{"formula": "InGaZnO4 in the amorphous state", "case": "O atom (bonded to 1 In, 1 Ga and 1 Zn; 3.56 Å from the defect) at interstitial H (charge +1; as a hydroxyl; nearest metals Zn at 2.5 Å, Zn at 2.5 Å, In at 2.6 Å, In at 2.8 Å and In at 3.1 Å)", "xc": "LAK on r2SCAN geometries", "remark": "such values missed their lab check; a learned potential made the glass; includes a lasting rearrangement of the glass", "nuclear quadrupole coupling constant C_Q of ¹⁷O [MHz]": 4.69}